According to r²SCAN, tetragonal V2CrNi9 [P4/mmm] has a shear elastic modulus of 106 GPa, a Young's modulus E of 274 GPa, a Poisson ratio of 0.29, a theoretical density of 8.59 g/cm³, an incompressibility K of 219 GPa and an elastic anisotropy index Aᵁ of 0.67.
At the r²SCAN level, cubic Ba2HoReO6 [Fm-3m] shows a colour parameter L* of 37, a colour parameter a* of -4, a b* of -12 and a colour coordinate C* (CIELAB) of 12.